| Crystal | Symmetry | Case | Functional | Remark | Result |
|---|---|---|---|---|---|
| monoclinic hafnium(IV) oxide | #14 | silicon-fluorine pair (Si_Hf–F_i) | HSE06 | Si_Hf–F_i(+2) can rearrange into a lower defect; Si_Hf–F_i can rearrange into a lower defect; the host may rearrange around Si_Hf–F_i(+2) | metastable transition level above valence band (+2/+1) 0.49 eV; metastable transition level below conduction band (+2/+1) 5.20 eV |
| m-zirconium(IV) oxide | - | lanthanum-scandium pair (La_Zr–Sc_Zr) | r2SCAN | the host may rearrange around La_Zr–Sc_Zr(0) | metastable transition level above valence band (0/-1) 0.70 eV |